First-principles data

We ran hybrid DFT (HSE06) on the (11-20) surface of C40 VSi2 (space group P6222) (9.8 Å film) (remark: doubtful: it includes the strain energy of another functional's geometry) and found that its surface energy is 2.43 J/m².